AlGa₃Se₂S₂, sheet by PBEsol (remark: doubtful: it includes the strain energy of another functional's geometry) => mixing enthalpy ΔH_mix with respect to Al₂SeS and Ga₂SeS in the same 2D structure 6.230 meV per atom